Calculated properties

Within PET-MAD, in a cluster expansion on structures that the potential relaxed and DFT didn't, Cu5Zn2Sc2S8 (space group Pm) (pair: Cu Zn) (remark: or higher) is found to have a T for full site disorder (MLIP-based CE) of 4000 K.